Simulation summary

[HSE] CaC4S4 in #141: theoretical smallest direct gap = 2.483 eV
[mTASK] Pb5Hg2S6Se in #44: hole mass (harmonic mean over directions) = 1.001 m_e
[GGA-PBEsol] Cs4I3F in Pm-3m: theoretical band gap = 3.49 eV
[GGA-PBEsol] CuYTe2 in #122, lattice parameters set to CuInTe2 values (remark: without LO-TO splitting): top optical phonon = 207 cm⁻¹
[GGA-PBEsol] Nb3CoAl3Si2 in #189: volume = 14.5 Å³ per atom
[r²SCAN+rVV10] SnGe3O4 in #1, (001) plane strained biaxially by +2.25% (remark: without LO-TO splitting): top optical phonon = 586 cm⁻¹
[r²SCAN-L] Y3PdAg2 in #123, external pressure of 0.5 GPa: theoretical band gap = 0.00 eV
[GGA-PBEsol] Zn7Se5Te2 in R3m: hole mass (harmonic mean over directions) = 0.278 m_e, shear modulus (Hill average) = 27.09 GPa, Young's modulus (Hill average) = 70.58 GPa, elastic constant C11 = 101.9 GPa, elastic constant C12 = 40.82 GPa
[GGA-PBEsol] MgHgPb2P4 in #82: bulk modulus = 55 GPa
[PBEsol+DMFT] MnCo2Ga3 in #123, (110) plane strained biaxially by -2.4%: theoretical band gap = 0.00 eV
[r²SCAN+D4+SOC] In2Ga5P3Bi4 in #160: theoretical band gap = 0.00 eV
[r²SCAN] AlIn3N4 in #215: highest zone-centre vibration of the computed cell = 646.8 cm⁻¹, energy of mixing from AlN and InN in the F-43m structure = 37.47 meV/atom